DFT results

Crystal & Symmetry & System & Functional & Number of surviving Ge vacancies & Total number of atoms left in interstitial, off-lattice or antisite positions & Number of replacement atoms (excluding antisites) & Final displacement of the primary knock-on atom [angstrom] \\
\hline
germanium (Ge) & Fd-3m & knocked-on germanium atom, bonded to 4 Ge, 144-atom cell at 0 K, kicked along [-1 -0.52 -0.09], 43° from pointing at a bonded neighbour, on a line that passes 1.2 Å from the Ge atom 3.8 Å ahead, one trajectory after a recoil of 17.2 eV & r2SCAN molecular dynamics & 1 & 1 & 2 & 4.5 \\